amorphous multicomponent oxide with In, Ga and Zn cations in a mole ratio of 4:2:3, O atom (neighbours Ga at 2.04 Å (which has 5 O), Zn at 2.06 Å (4 O), In at 2.11 Å (4 O), In at 2.26 Å (6 O); 2.77 Å from the defect) at an O vacancy (charge +2; the missing O was bonded to 1 In, 1 Ga and 1 Zn; nearest metals In at 2.3 Å, Zn at 2.7 Å, Zn at 2.7 Å, Ga at 3.2 Å and Ga at 3.4 Å); LAK with a full core hole on r2SCAN geometries (remark: such values missed their lab check; a learned potential made the glass; includes a lasting rearrangement of the glass); shift in the O K-edge absorption threshold with respect to the same atom without the defect: -1.42 eV; ΔE_centroid (O K-edge XAS, relative to the same atom without the defect): -0.22 eV
4H-silicon carbide, complex formed by Mg on the Si site and Sc on the Si site, 4H polytype, charge 0, spin 3/2, on the hexagonal site of Si and the quasi-cubic site of Si, about Cs symmetry, nucleus: C with 3 Si at 1.88 to 1.89 Å and 1 Mg at 2.12 Å, 3.55 Å from the atom with the most spin; hybrid DFT (HSE06) (remark: the ground state is unsure); A_iso(¹³C): 14.4 MHz; ¹³C anisotropic hyperfine parameter b (A∥ = a + 2b): 15.0 MHz; Voronoi atomic spin population ρ: 0.485 electrons; integrated s spin density inside the atomic PAW sphere: 0.015 electrons; PAW-sphere p spin population of the atom: 0.265 electrons